At the PBEsol level, Mo diffusion along the Σ7 (21-30)[0001] symmetric tilt grain boundary in hcp Ru (remark: the same calculation in r2SCAN missed its lab check) shows a segregation energy relative to the most stable site in bulk Ru (negative = favourable) of -0.47 eV.